First-principles data

Calculations on rock-salt NiO (spins alternating (001) planes) with HSEsol yield a net magnetic moment of 0.00 μB per atom.
Calculations on B2 AlFe (-0.8% biaxial strain in the (111) plane) with DFT (LDA) yield a net magnetic moment of 0.28 μB per atom.